* Sn2PtS6 [No. 12], at a pressure of 6 GPa: r2SCAN+D3(BJ) m_e* 0.40 mₑ
* C4H9NO2Se [P-1], +1% uniaxial strain along [010]: HSE06+D3(BJ) (remark: doubtful) m_e* 1.87 mₑ
* Mg2AgCl5 [No. 63]: r²SCAN m_e* 0.48 mₑ
* BeSnZnSe3 [No. 156]: r²SCAN (remark: doubtful: it relaxed to a cell whose proportions differ from the given one's by over 8%) m_e* 0.50 mₑ
* cubic Pb2ScNbO6 [Fm-3m]: GGA-PBEsol m_e* 0.27 mₑ
* Ga5N2P2As [No. 44], +2% [010] uniaxial strain: GGA-PBEsol m_e* 0.07 mₑ
* CuPbSeF [No. 129]: HSE (remark: doubtful) m_e* 0.28 mₑ
* SrTi3O7 [No. 11], +1% [100] uniaxial strain: GGA-PBEsol m_e* 1.55 mₑ